Simulation summary

[r2SCAN+rVV10] non-crystalline SiOₓ of composition x = 1.5 (Si44O66 cell), reaction Si-O + NH3 → Si-NH2 + H-O of one molecule with one Si-O bond, single typical bond, r = 1.62 Å, nearest neighbors 3 O + 1 Si for the attacked Si and 2 Si for the leaving O, θ(Si–O–Si) = 150° (remark: not checked against measurements; the glass is a bond-switching model): pre-reactive complex energy relative to the separated reactants (free molecule and empty glass) = -0.54 eV